Simulation summary

Within r2SCAN meta-GGA, calcium ferrite-type SrIn<sub>2</sub>O<sub>4</sub> (+0.8% (001) biaxial strain) is found to have a longest distance from Sr to its first shell of neighbours of 2.765 Å and a strain normal to the (001) plane of -0.700 %.